DFT results

r2SCAN+rVV10 gives a bilayer of HfSSe (Se-Hf-S from the bottom) on HfSSe (S-Hf-Se from the bottom) in AbC CaB stacking (registry given bottom first, anions in caps) (remark: not checked against measurements) a bilayer energy minus that of the AbC AbC stacking sequence of 78.93 meV per unit cell and an interlayer spacing d (between the facing atomic planes) of 3.752 angstrom.